[RPBE] Cd3Se3TeZn (R3m) (remark: doubtful: it includes the strain energy of another functional's geometry): enthalpy of mixing ΔH_mix from the P-43m end members Cd3ZnTe4 and Cd3ZnSe4 = 10.97 meV/atom